- Sr3GeO5 (P-43m), Bi substituting for Ge, 1 in 4: HISS (remark: doubtful) calculated max. energy gap near EF 1.932 eV
- ecandrewsite (ZnTiO3), vanadium dopant on a Zn site, 12.5% V: hybrid DFT (HSE06) calculated max. energy gap near EF 2.770 eV, calculated HOMO-LUMO gap 1.835 eV, total magnetic moment per cell 3 Bohr magnetons, maximum site-projected spin moment 2.316 Bohr magnetons [expt.: undoped ZnTiO3 (R-3): band gap = 3.1 eV]
- In2Ga2AlN5 (Cm), Si dopant on a N site (next to 2 Ga and 2 In), 1 in 25: hybrid DFT (HSE06) calculated max. energy gap near EF 0.999 eV, calculated HOMO-LUMO gap 0.999 eV, total magnetic moment per cell 1 Bohr magnetons, maximum site-projected spin moment 0.214 Bohr magnetons
- CuSiF6 (P-1), neutral F self-interstitial, 32-atom cell: hybrid DFT (HSE06) calculated max. energy gap near EF 3.234 eV, calculated HOMO-LUMO gap 2.089 eV, total magnetic moment per cell 5 Bohr magnetons, maximum site-projected spin moment 1.150 Bohr magnetons